Formula  Case  Method  Remark  Result
As dangling bond (backed by two Ga and one As) with added F near the interface of Al2O3 on As-terminated GaAs(001)  within GaAs at 1.2 Å from interface 2, formed by Al$_{2}$O$_{3}$ and the lower GaAs(001) surface terminated by arsenic  r2SCAN meta-GGA  one site in one model; a lower structure may be missing; the passivant doesn't stay bonded at the defect; the defect moves or rebonds away from this site; its depth differs with its charge; the same calculation in HSE06 missed its lab check  0/-2 trap level above the GaAs valence band edge 0.01 eV
As-vacancy defect near the interface between HfO$_{2}$ and GaAs(110)  IF 1, upper (110) GaAs face against HfO$_{2}$, depth 7.1 Å in GaAs, NN: 4 Ga  TASK  one site in one model; one charge is only metastable; the same calculation in HSE06 missed its lab check  +3/+2 trap level above the GaAs valence band edge -0.09 eV; +3/+1 trap level above the GaAs valence band edge -0.40 eV; +2/+1 trap level above the GaAs valence band edge -0.71 eV